Computed values

formula  space group  system  theory  result
In3SnO6  R-3  -  DFT-r2SCAN  per-axis rms displacement of In atoms from equilibrium at 0 K 0.034 Å; per-axis rms displacement of Sn atoms from equilibrium at 0 K 0.032 Å; per-axis rms displacement of O atoms from equilibrium at 0 K 0.058 Å
Ti6O  P-31c  -  DFT-r2SCAN  per-axis rms displacement of Ti atoms from equilibrium at 0 K 0.042 Å; per-axis rms displacement of O atoms from equilibrium at 0 K 0.051 Å
W3Te2Se4  P-6m2  -  r2SCAN+rVV10 and r2SCAN  centre wavenumber of the strongest Raman band 184 1/cm; integrated intensity of the strongest Raman line as a percentage of the total 73; absolute Raman scattering efficiency of the strongest line 6300 ×10⁻⁹ per cm per sr; Raman scattering efficiency integrated over the whole spectrum 8500 ×10⁻⁹ per cm per sr; mean ε_∞ 12.41
orthorhombic CaHfO3  -  600 K  DFT-r2SCAN  median mean free path Λ of thermal energy carriers 12 nm; median group velocity of heat-carrying phonons 3.0 km/s; median τ_ph (heat carriers) 3.9 ps